Q: What does r²SCAN give for Ca3Pd4Si4 (I4/mmm)?
A: The formation energy is -0.76 eV atom⁻¹.

Q: What does GGA-PBE give for rock-salt ScN (Fm-3m)?
A: The formation energy is -1.90 eV atom⁻¹.
Experimentally, it has a formation enthalpy of -75 kcal/mol (298 K).